According to r²SCAN, Na2S2O3 (space group P21/c) has an electronic permittivity of 2.60, an ionic permittivity of 3.33, a refractive index of 1.61, a birefringence of 0.074, a reflectance below the gap of 0.055 and an electronic polarisability of 9.02 Å³ per formula unit.

According to HSE, Ba5Au2O8 (space group I4/mmm) has an electronic permittivity of 4.27, a refractive index of 2.07, a birefringence of 0.170, a reflectance below the gap of 0.121 and an electronic polarisability of 32.7 Å³ per formula unit.

At the HSE level, cubic NiGdSb shows an electronic permittivity of 15.6, a refractive index of 3.95, a birefringence of 0.000, a reflectance below the gap of 0.355 and an electronic polarisability of 12.8 Å³ per formula unit.

At the HSE level, NaH6TeO6F (space group R3) shows an electronic permittivity of 2.48, a refractive index of 1.58, a birefringence of 0.025, a reflectance below the gap of 0.050 and an electronic polarisability of 10.7 Å³ per formula unit.

At the HSE level, CuCo2P2O8 (space group P-1) shows an electronic permittivity of 3.17, a refractive index of 1.78, a birefringence of 0.109, a reflectance below the gap of 0.079 and an electronic polarisability of 14.5 Å³ per formula unit.

According to r²SCAN and r²SCAN+rVV10, AlCdAsSe (space group R3m) has an electronic permittivity of 7.42, an ionic permittivity of 2.76, a refractive index of 2.72, a birefringence of 0.078, a reflectance below the gap of 0.214 and an electronic polarisability of 16.3 Å³ per formula unit.

At the r²SCAN and r²SCAN+rVV10 level, Ag2SrSiSe4 (space group I222) shows an electronic permittivity of 6.83, an ionic permittivity of 5.92, a refractive index of 2.61, a birefringence of 0.282, a reflectance below the gap of 0.199 and an electronic polarisability of 31.0 Å³ per formula unit.

At the r²SCAN and r²SCAN+rVV10 level, BiBa4AsO (space group I4mm) shows an electronic permittivity of 8.17, an ionic permittivity of 17.7, a refractive index of 2.86, a birefringence of 0.082, a reflectance below the gap of 0.232 and an electronic polarisability of 41.3 Å³ per formula unit.